First-principles data

At the PBE+D3(BJ) level, the neutral V$_{\mathrm{Ga}}$ defect (site 1 of 4) in trigonal ordered GaTe$_{0.5}$Se$_{0.25}$S$_{0.25}$ (P3m1, No. 156) (pure-element reservoirs, 32-atom supercell) shows an E$_{form}$ of 1.84 eV. At the PBE+D3(BJ) level, the neutral V$_{\mathrm{W}}$ defect (site 3 of 3) in hexagonal ordered WS$_{1.5}$Se$_{0.5}$ (P$\bar{6}$m2, No. 187) (pure-element reservoirs, 36-atom supercell) shows an E$_{form}$ of 6.20 eV. According to revTPSS, a neutral Ru-on-Ge antisite in Ru4GeSi3 (R3) (32-atom cell, from the pure elements) (remark: doubtful: it includes the strain energy of another functional's geometry) has an E$_{form}$ of 2.44 eV. At the r²SCAN level, the neutral S$_{\mathrm{Te}}$ defect (site 1 of 3) in a sheet of BiSb$_{3}$S$_{3}$Te$_{3}$ (pure-element reservoirs, 20-atom supercell) shows an E$_{form}$ of -0.14 eV. At the PBEsol+D3 level, the neutral Ga$_{\mathrm{Al}}$ defect in rhombohedral ordered Ga$_{0.5}$Al$_{0.5}$N (R$\bar{3}$m, No. 166) (pure-element reservoirs, 32-atom supercell) (remark: doubtful: it includes the strain energy of another functional's geometry) shows an E$_{form}$ of 2.41 eV. According to SevenNet-0 (machine-learned potential), the neutral Se$_{\mathrm{i}}$ defect in monoclinic Hf$_{2}$TiSe$_{6}$ (hafnium titanium selenide) (C2/m, No. 12) (pure-element reservoirs, 27-atom supercell) (remark: doubtful: it includes the strain energy of another functional's geometry) has an E$_{form}$ of 1.40 eV. According to r²SCAN, the neutral Ga$_{\mathrm{i}}$ defect in trigonal ordered GaAs$_{0.5}$Sb$_{0.5}$ (P3m1, No. 156) (pure-element reservoirs, 36-atom supercell) has an E$_{form}$ of 2.01 eV. According to WC, the neutral V$_{\mathrm{Ba}}$ defect (site 1 of 2) in tetragonal ordered Ba$_{0.75}$Ca$_{0.25}$FCl (I4mm, No. 107) (pure-element reservoirs, 24-atom supercell) (remark: doubtful: it includes the strain energy of another functional's geometry) has an E$_{form}$ of 8.93 eV. At the r²SCAN level, the neutral V$_{\mathrm{Cd}}$ defect in tetragonal MgCd$_{2}$STe$_{2}$ (I$\bar{4}$m2, No. 119) (pure-element reservoirs, 30-atom supercell) (remark: doubtful: it includes the strain energy of another functional's geometry) shows an E$_{form}$ of 3.18 eV. According to rVV10, the neutral S$_{\mathrm{Se}}$ defect (next to 3 Ti) in trigonal TiMoS$_{2}$Se$_{2}$ (P3m1, No. 156) (pure-element reservoirs, 24-atom supercell) has an E$_{form}$ of -0.54 eV. According to LDA, a neutral Si vacancy (site 2 of 3) in SiC (C2) (30-atom cell, C-rich) (remark: doubtful: it includes the strain energy of another functional's geometry) has an E$_{form}$ of 0.43 eV. At the RPBE level, the neutral Mg$_{\mathrm{In}}$ defect in cubic ordered Mg$_{0.5}$Cd$_{0.5}$In$_{2}$O$_{4}$ (F$\bar{4}$3m, No. 216) (pure-element reservoirs, 28-atom supercell) (remark: doubtful: it includes the strain energy of another functional's geometry) shows an E$_{form}$ of -0.79 eV. According to LDA, a neutral Sb interstitial in BiSbTe2 (P3m1) (36-atom cell, from the pure elements) (remark: doubtful: it includes the strain energy of another functional's geometry) has an E$_{form}$ of 2.19 eV. At the PBEsol level, a neutral O interstitial in rock-salt ZrC (Fm-3m) (32-atom cell, C-rich) shows an E$_{form}$ of 0.56 eV. According to PET-OMat-S (machine-learned potential), the neutral V$_{\mathrm{Te}}$ defect in rhombohedral Cu$_{3}$TeS$_{3}$Cl (R3m, No. 160) (pure-element reservoirs, 32-atom supercell) has an E$_{form}$ of 1.70 eV. At the PET-OMat-S+D3(BJ) (machine-learned potential) level, the neutral Cl$_{\mathrm{i}}$ defect in cubic ordered AgBr$_{0.75}$Cl$_{0.25}$ (Pm$\bar{3}$m, No. 221) (pure-element reservoirs, 32-atom supercell) shows an E$_{form}$ of 0.10 eV. According to r²SCAN, the neutral V$_{\mathrm{Br}}$ defect in rock salt LiBr (Fm$\bar{3}$m, No. 225) (in the bromine-rich limit, using a cell of 54 atoms) has an E$_{form}$ of 4.58 eV. According to PBEsol, the neutral N$_{\mathrm{i}}$ defect in tetragonal La-Au-Al compound LaAuAl$_{3}$ (I4mm, No. 107) (pure-element reservoirs, 25-atom supercell) has an E$_{form}$ of -0.88 eV. According to rev-vdW-DF2, a neutral Ge vacancy (site 2 of 2) in Ge2SbGaTe5 (P3m1) (36-atom cell, from the pure elements) has an E$_{form}$ of 0.44 eV. According to PET-OMAD-S (machine-learned potential), a neutral Al vacancy (site 3 of 4) in KLaAl8 (C2/m) (30-atom cell, from the pure elements) has an E$_{form}$ of 0.61 eV. According to PBEsol, the neutral Al$_{\mathrm{Ga}}$ defect (site 1 of 3) in trigonal ordered Ga$_{0.75}$Al$_{0.25}$As (P3m1, No. 156) (pure-element reservoirs, 32-atom supercell) (remark: doubtful) has an E$_{form}$ of -0.25 eV. According to PBEsol, a neutral Pd vacancy in ThCr2Si2-type BaPd2As2 (I4/mmm) (25-atom cell, from the pure elements) (remark: doubtful: it includes the strain energy of another functional's geometry) has an E$_{form}$ of 1.00 eV. According to SevenNet-l3i5 (machine-learned potential), the neutral B$_{\mathrm{i}}$ defect in C49 ZrSi$_{2}$ (in the silicon-rich limit, using a cell of 30 atoms) has an E$_{form}$ of 1.27 eV. According to SevenNet-0 (machine-learned potential), the neutral V$_{\mathrm{Zr}}$ defect in tetragonal ordered Hf$_{0.5}$Zr$_{0.5}$O$_{2}$ (I4$_{1}$/a, No. 88) (pure-element reservoirs, 24-atom supercell) has an E$_{form}$ of 15.16 eV. At the WC level, the neutral N$_{\mathrm{Al}}$ defect (next to 4 P) in monoclinic Ga$_{3}$Al$_{2}$NP$_{4}$ (Cm, No. 8) (pure-element reservoirs, 30-atom supercell) (remark: doubtful: it includes the strain energy of another functional's geometry) shows an E$_{form}$ of 3.47 eV. At the PBEsol level, the neutral H$_{\mathrm{i}}$ defect in rhombohedral ordered InGa$_{0.5}$Al$_{0.5}$S$_{3}$ (R3, No. 146) (pure-element reservoirs, 30-atom supercell) shows an E$_{form}$ of 0.94 eV. At the r²SCAN level, the neutral V$_{\mathrm{Sn}}$ defect (site 2 of 2) in monoclinic Pd-Au-Sn compound PdAuSn$_{8}$ (C2, No. 5) (pure-element reservoirs, 30-atom supercell) (remark: doubtful: it includes the strain energy of another functional's geometry) shows an E$_{form}$ of 0.73 eV. According to PBE, the neutral V$_{\mathrm{Ta}}$ defect in tetragonal TaC (tantalum carbide) (I4/mmm, No. 139) (-1.6% biaxial (001) strain, 32-atom supercell, C-rich conditions) has an E$_{form}$ of 2.51 eV. According to PBEsol, the neutral V$_{\mathrm{O}}$ defect (site 1 of 6) in orthorhombic ordered Hf$_{0.75}$Zr$_{0.25}$O$_{2}$ (Amm2, No. 38) (pure-element reservoirs, 24-atom supercell) has an E$_{form}$ of 6.13 eV. At the PBEsol level, the neutral V$_{\mathrm{S}}$ defect in hexagonal TaSnS$_{2}$ (tantalum tin sulfide) (P6$_{3}$/mmc, No. 194) (pure-element reservoirs, 32-atom supercell) shows an E$_{form}$ of 3.66 eV. At the rev-vdW-DF2 level, the neutral V$_{\mathrm{B}}$ defect in monoclinic AlB$_{2}$N$_{3}$ (Cm, No. 8) (pure-element reservoirs, 36-atom supercell) shows an E$_{form}$ of 8.52 eV. At the r²SCAN level, the neutral V$_{\mathrm{In}}$ defect in zinc blende InN (in the nitrogen-rich limit, using a cell of 32 atoms) shows an E$_{form}$ of 6.16 eV.